Mo(Hf) Σ3 (111)/[1-10] symmetric tilt grain boundary, bcc Mo host with Hf at the boundary, solute on the Mo site 3.8 Å away from the interface plane, boundary area of 0.69 nm² per solute atom by DFT-r2SCAN (remark: this method missed its lab check) => E_seg relative to a substitutional site in bulk Mo (negative if bound) 0.21 eV
rhodium at the coincidence-lattice interface between the (001) faces of Mo and TiN, Γ = 1/0.79 atoms/nm², 8:9 interface supercell, twisted by 45°, TiN lattice strained -0.7% and -0.7% by DFT-r2SCAN (remark: not checked against measurements; an idealized interface, with no sites tried inside the TiN) => E_seg at the most favorable segregation site, relative to a substitutional site in bulk Mo (negative if bound) -2.61 eV